{"compound": "TaMnAl", "space_group": "Imma, No. 74", "method": "DFT (r2SCAN)", "modulus of elasticity in shear [GPa]": 128, "elastic modulus [GPa]": 298, "Poisson ratio (ν)": 0.17, "ρ [g/cm^3]": 9.72, "bulk modulus [GPa]": 149, "elastic anisotropy index Aᵁ": 0.01}
{"compound": "Sr3Zn2Al7", "space_group": "R-3m, No. 166", "method": "DFT (r2SCAN)", "modulus of elasticity in shear [GPa]": 44.7, "elastic modulus [GPa]": 107, "Poisson ratio (ν)": 0.20, "ρ [g/cm^3]": 3.76, "bulk modulus [GPa]": 58.4, "elastic anisotropy index Aᵁ": 0.08}
{"compound": "V3SiN", "space_group": "Cmcm, No. 63", "method": "DFT (r2SCAN)", "modulus of elasticity in shear [GPa]": 120, "elastic modulus [GPa]": 308, "Poisson ratio (ν)": 0.28, "ρ [g/cm^3]": 5.76, "bulk modulus [GPa]": 235, "elastic anisotropy index Aᵁ": 0.62}
{"compound": "CuIrO4", "space_group": "I41md, No. 109", "method": "DFT (r2SCAN)", "modulus of elasticity in shear [GPa]": 82.4, "elastic modulus [GPa]": 220, "Poisson ratio (ν)": 0.33, "ρ [g/cm^3]": 8.71, "bulk modulus [GPa]": 216, "elastic anisotropy index Aᵁ": 2.8}
{"compound": "MgPdSi", "space_group": "P21/c, No. 14", "method": "DFT (r2SCAN)", "modulus of elasticity in shear [GPa]": 35.6, "elastic modulus [GPa]": 95.6, "Poisson ratio (ν)": 0.34, "ρ [g/cm^3]": 5.36, "bulk modulus [GPa]": 102, "elastic anisotropy index Aᵁ": 0.66}
{"compound": "Hf3Rh4Si4", "space_group": "Immm, No. 71", "method": "DFT (r2SCAN)", "modulus of elasticity in shear [GPa]": 97.5, "elastic modulus [GPa]": 253, "Poisson ratio (ν)": 0.30, "ρ [g/cm^3]": 10.4, "bulk modulus [GPa]": 206, "elastic anisotropy index Aᵁ": 0.25}
{"compound": "LaMgPt2P2", "space_group": "P-3m1, No. 164", "method": "DFT (r2SCAN)", "modulus of elasticity in shear [GPa]": 30.0, "elastic modulus [GPa]": 82.6, "Poisson ratio (ν)": 0.38, "ρ [g/cm^3]": 9.03, "bulk modulus [GPa]": 104, "elastic anisotropy index Aᵁ": 4.3}
{"compound": "RhCu3Al4", "space_group": "P4/mmm, No. 123", "method": "DFT (r2SCAN)", "modulus of elasticity in shear [GPa]": 57.5, "elastic modulus [GPa]": 153, "Poisson ratio (ν)": 0.33, "ρ [g/cm^3]": 6.40, "bulk modulus [GPa]": 151, "elastic anisotropy index Aᵁ": 2.7}
{"compound": "Sc4CoCu2Ga", "space_group": "R-3m", "method": "DFT (r2SCAN)", "modulus of elasticity in shear [GPa]": 47.8, "elastic modulus [GPa]": 122, "Poisson ratio (ν)": 0.27, "ρ [g/cm^3]": 5.29, "bulk modulus [GPa]": 89.6, "elastic anisotropy index Aᵁ": 0.51}
{"compound": "Y4Fe4In", "space_group": "C2/m, No. 12", "method": "DFT (r2SCAN)", "modulus of elasticity in shear [GPa]": 28.9, "elastic modulus [GPa]": 75.3, "Poisson ratio (ν)": 0.30, "ρ [g/cm^3]": 5.91, "bulk modulus [GPa]": 63.2, "elastic anisotropy index Aᵁ": 0.54}
{"compound": "C15H11AgCl3N5O3", "space_group": "P-1, No. 2", "method": "r²SCAN+rVV10", "modulus of elasticity in shear [GPa]": 7.2, "elastic modulus [GPa]": 19.4, "Poisson ratio (ν)": 0.34, "ρ [g/cm^3]": 2.06, "bulk modulus [GPa]": 15.9, "elastic anisotropy index Aᵁ": 4.4}
{"compound": "ordered LaCoGe0.5Si0.5", "space_group": "P4mm, No. 99", "method": "DFT (r2SCAN)", "modulus of elasticity in shear [GPa]": 33.5, "elastic modulus [GPa]": 84.1, "Poisson ratio (ν)": 0.25, "ρ [g/cm^3]": 6.71, "bulk modulus [GPa]": 53.7, "elastic anisotropy index Aᵁ": 2.2}
{"compound": "PbCl2-type EuCl2", "method": "r²SCAN+rVV10", "modulus of elasticity in shear [GPa]": 17.6, "elastic modulus [GPa]": 46.3, "Poisson ratio (ν)": 0.32, "ρ [g/cm^3]": 5.04, "bulk modulus [GPa]": 42.0, "elastic anisotropy index Aᵁ": 0.52, "experimental value": "density = 4.86 g/cm³ (orthorhombic)"}
{"compound": "Sc6RuPt5", "space_group": "Cmmm, No. 65", "method": "DFT (r2SCAN)", "modulus of elasticity in shear [GPa]": 34.6, "elastic modulus [GPa]": 96.4, "Poisson ratio (ν)": 0.39, "ρ [g/cm^3]": 10.7, "bulk modulus [GPa]": 152, "elastic anisotropy index Aᵁ": 2.7}
{"compound": "Nb3Sb2Te5", "space_group": "I-43m, No. 217", "method": "DFT (r2SCAN)", "modulus of elasticity in shear [GPa]": 70.1, "elastic modulus [GPa]": 170, "Poisson ratio (ν)": 0.21, "ρ [g/cm^3]": 7.96, "bulk modulus [GPa]": 98.3, "elastic anisotropy index Aᵁ": 0.09}
{"compound": "CaMg2Zn3", "space_group": "P63/mmc", "method": "DFT (r2SCAN)", "modulus of elasticity in shear [GPa]": 26.0, "elastic modulus [GPa]": 66.1, "Poisson ratio (ν)": 0.27, "ρ [g/cm^3]": 3.95, "bulk modulus [GPa]": 47.3, "elastic anisotropy index Aᵁ": 0.08}
{"compound": "Ba4PdAg3", "space_group": "Pmm2, No. 25", "method": "DFT (r2SCAN)", "modulus of elasticity in shear [GPa]": 11.8, "elastic modulus [GPa]": 30.7, "Poisson ratio (ν)": 0.30, "ρ [g/cm^3]": 5.84, "bulk modulus [GPa]": 24.9, "elastic anisotropy index Aᵁ": 0.30}
{"compound": "SrPd6Ga4", "space_group": "P-6m2, No. 187", "method": "DFT (r2SCAN)", "modulus of elasticity in shear [GPa]": 46.6, "elastic modulus [GPa]": 125, "Poisson ratio (ν)": 0.34, "ρ [g/cm^3]": 9.09, "bulk modulus [GPa]": 129, "elastic anisotropy index Aᵁ": 0.11}
{"compound": "Y2PtIn", "space_group": "P4/mmm", "method": "DFT (r2SCAN)", "modulus of elasticity in shear [GPa]": 31.2, "elastic modulus [GPa]": 82.8, "Poisson ratio (ν)": 0.33, "ρ [g/cm^3]": 8.44, "bulk modulus [GPa]": 79.1, "elastic anisotropy index Aᵁ": 0.68}
{"compound": "Zr5Pb3As", "space_group": "P63/mcm", "method": "DFT (r2SCAN)", "modulus of elasticity in shear [GPa]": 66.4, "elastic modulus [GPa]": 166, "Poisson ratio (ν)": 0.25, "ρ [g/cm^3]": 9.56, "bulk modulus [GPa]": 108, "elastic anisotropy index Aᵁ": 0.04}
{"compound": "Sc3Ni2Si3", "space_group": "Cmcm, No. 63", "method": "DFT (r2SCAN)", "modulus of elasticity in shear [GPa]": 81.9, "elastic modulus [GPa]": 203, "Poisson ratio (ν)": 0.24, "ρ [g/cm^3]": 4.47, "bulk modulus [GPa]": 130, "elastic anisotropy index Aᵁ": 0.05}
{"compound": "CsSbS2", "space_group": "P21/c, No. 14", "method": "r²SCAN+rVV10", "modulus of elasticity in shear [GPa]": 9.8, "elastic modulus [GPa]": 25.3, "Poisson ratio (ν)": 0.30, "ρ [g/cm^3]": 4.12, "bulk modulus [GPa]": 18.4, "elastic anisotropy index Aᵁ": 2.1}
{"compound": "RbMnO2", "space_group": "P-1, No. 2", "method": "r²SCAN+U", "modulus of elasticity in shear [GPa]": 21.2, "elastic modulus [GPa]": 55.9, "Poisson ratio (ν)": 0.32, "ρ [g/cm^3]": 4.16, "bulk modulus [GPa]": 46.1, "elastic anisotropy index Aᵁ": 4.7}
{"compound": "Mg6NiAg5", "space_group": "Immm, No. 71", "method": "DFT (r2SCAN)", "modulus of elasticity in shear [GPa]": 32.2, "elastic modulus [GPa]": 84.3, "Poisson ratio (ν)": 0.31, "ρ [g/cm^3]": 5.94, "bulk modulus [GPa]": 73.8, "elastic anisotropy index Aᵁ": 2.6}